Calculated properties

We ran r2SCAN meta-GGA on bismuth selenite (Bi₂(SeO₃)₃) (space group P2₁/c) and found that its electron effective mass along b is 0.84 mₑ, its me* (⊥ bc) is 2.7 mₑ and its electron effective mass along c is 6.7 mₑ. We ran r2SCAN+U on BaFe₂Nb₂O₉ (space group Fmm2) and found that its electron effective mass along the a axis is 1.7 mₑ and its electron effective mass along c is 39 mₑ. We ran r2SCAN+U on manganese(III) arsenate (MnAsO₄) (space group Pnc2) and found that its electron effective mass along c is 2.0 mₑ and its electron effective mass along b is 3.6 mₑ. We ran r2SCAN+rVV10 on TlBaPb₂Cl₈ (space group Pmmm) and found that its electron effective mass along b is 3.2 mₑ, its electron effective mass along the a axis is 6.8 mₑ and its electron effective mass along c is 9.0 mₑ.